Simulation summary

According to DFT (r2SCAN), ilmenite CdTiO3 (R-3) (at 600 K) has an intragrain lattice thermal conductivity along a for a grain size of 100 nm of 2.7 W/(m K), a phonon thermal conductivity in the b direction inside one 100 nm grain of 2.7 W/(m K) and a single-grain lattice thermal conductivity κ$_{l}$ (c axis, 100 nm grain) of 2.2 W/(m K). According to r²SCAN+rVV10, CdGa$_{4}$Sb$_{4}$S (R3m) has a phonon cutoff frequency of 350 cm^-1, an ω$_{LO}$,max at Γ of 350 cm^-1, a phonon band center of 152 cm^-1, a Debye temperature from the mean lattice vibrational frequency of 292 K, a width of the widest forbidden frequency range between phonon bands of 68 cm^-1 and a zero-point energy of 28.3 meV per atom. According to hybrid DFT (HSE06), SrPd$_{2}$F$_{8}$ (C2/m) has an ε$_{∞}$ of 2.92, a refr. index of 1.71, a double refraction of 0.257, a sub-gap reflectivity R of 0.069 and an electronic polarizability of 15.5 Å³ per formula unit. At the PBEsol+U level, BaFeF$_{4}$ (Cmc2$_{1}$) shows a position of the strongest infrared absorption band of 209 cm^-1, an infrared intensity I$_{IR}$ of the strongest IR-active phonon of 303 km/mol, a sum of IR intensities of 1426 km/mol and an ω$_{LO}$,max of 501 cm^-1. At the DFT (r2SCAN) level, Ag$_{2}$BeGeS$_{4}$ (I$\bar{4}$) (evaluated at temperature T = 300 K) shows an a-axis lattice thermal conductivity of 1.2 W/(m K), a lattice thermal conductivity along the b axis of 1.2 W/(m K) and a κ$_{lat}$ (c axis) of 0.94 W/(m K). At the r²SCAN+rVV10 level, InAsS (P2$_{1}$/m) (evaluated at temperature T = 300 K) shows an intragrain lattice thermal conductivity along a for a grain size of 100 nm of 1.4 W/(m K), a phonon thermal conductivity in the b direction inside one 100 nm grain of 1.9 W/(m K) and a single-grain lattice thermal conductivity κ$_{l}$ (c axis, 100 nm grain) of 0.81 W/(m K). At the HSE06 + spin-orbit coupling level, holes in the valence band of Ge$_{2}$TeSe (Pmc2$_{1}$) shows a thermopower S with 1e+18 carriers/cm³ at 300 K of 457 μV/K, a thermopower S with 1e+19 carriers/cm³ at 300 K of 273 μV/K, a thermopower S with 1e+20 carriers/cm³ at 300 K of 133 μV/K and a thermopower S with 1e+21 carriers/cm³ at 300 K of 41 μV/K. At the HSE06 + spin-orbit coupling level, conduction electrons in Rb$_{2}$Pb(SeO$_{4}$)$_{2}$ (R$\bar{3}$m) shows a maximum PF/τ at 300 K of 4.5 ×10¹⁰ W/(m K² s), a maximum PF/τ at 600 K of 10 ×10¹⁰ W/(m K² s) and a maximum PF/τ at 900 K of 13 ×10¹⁰ W/(m K² s).